Simulation summary

Q: What does r²SCAN with HSE06 band edges give for La substituting for Ba in Ba2InGaO5 in Imma (growth conditions giving the lowest defect formation energy) (remark: further charges may be stable)?
A: The formation energy E_f of the defect with charge +1 for a Fermi level at the top of the valence band is -1.70 eV and the formation energy E_f of the defect with charge 0 for a Fermi level at the top of the valence band is 1.19 eV.